DFT results

Formula & Space group & Case & Theory & Remark & Result \\
\hline
α-cristobalite SiO2(101) with 4.9 single silanols per nm² & - & N atom (in C4H12NO3Si; bonded to 2 C and Si; accepting an H bond from O) of the adsorbed product of the step O-SiMe2(NMe2)* + O3 → O-SiMe2(NMeCH2-OOOH)* (earlier: SiMe2(NMe2)2 binds at O-H and loses NMe2 as HNMe2), coverage 0.61 per nm² & PBEsol ΔSCF on r²SCAN+rVV10 geometries & not checked against measurements; the product may have lower forms & N 1s CLS (ref.: N bonded to 2 C and 1 Si in BDMADMS gas) 1.06 eV \\
beta-trisilicon tetranitride & P63/m & nearest-neighbor O_{N}–Si_{N} pair, charge -2, on the N site with 3 Si at 1.73 to 1.74 Å, atom: N with 3 Si at 1.68 to 1.90 Å, 2.4 Å from the defect & r²SCAN ΔSCF & such values missed their lab check & N 1s core-level shift relative to the same site in the perfect crystal -1.75 eV; N 1s binding energy minus its site-averaged value in the defect-free lattice -1.65 eV; initial-state contribution to the N 1s core-level shift relative to the same site in the perfect crystal -1.65 eV; ΔEB(N 1s) due to final-state effects (vs. the same site in the pristine host) -0.10 eV \\
a-HfO2 (6.7 OH/nm²) & - & N atom (in C8H25N4Sn; bonded to 2 C and Sn, and to Hf of the surface) of reacted Sn(NMe2)4 (turned into C8H25N4Sn (with H from the slab, on Hf and O)), coverage = 0.84/nm2 & r²SCAN ΔSCF on r²SCAN+rVV10 geometries & not checked against measurements; one small patch, and a learned potential made the glass; other products may be lower & N 1s binding energy shift with respect to N bound to 2 C and one Sn in gas-phase TDMASn -0.69 eV; initial-state N 1s CLS (ref.: N bonded to 2 C and Sn in gas-phase Sn(NMe2)4) 0.49 eV; final-state (screening) part of the N 1s shift (relative to N bonded to 2 C and Sn in gaseous Sn(NMe2)4) -1.18 eV \\